DFT (r2SCAN) run on InAgZr6 (space group Pm-3, no. 200) finished: electrons per atom (filled shells, In 5p) = 2.5, band centre from the Fermi level (filled shells, In 5p) = -2.20 eV
DFT (r2SCAN) run on SnNbP2O8 (space group C2/m, no. 12) finished: gap slope with pressure = -29.8 meV/GPa, theoretical gap slope with log volume = 1.74 eV, theoretical least direct gap slope with log volume = 1.30 eV, log moment slope with log volume = 0.10, hydrostatic bulk modulus = 58.5 GPa